Calculated properties

compound & space group & case & functional & result \\
\hline
ScPdAgSi2 & I-4m2 & no spin & r2SCAN & average volume per atom 16.6 A^3/atom \\
hexagonal Rb$_3$P & P6$_3$/mmc, No. 194 & - & r2SCAN & magnetic moment 0.00 μB/atom \\